formula  space group  case  functional  net spin on all the Cu atoms [electrons]  net spin on all the Ga atoms [electrons]  net spin on all the O atoms [electrons]  net spin on all the Si atoms [electrons]
α-quartz SiO2  P3221  Ga on Si's site next to interstitial Cu, charge +1, spin 1/2, about C1 symmetry  PBEsol on HSE06 geometries  0.61  0.00  0.39  0.01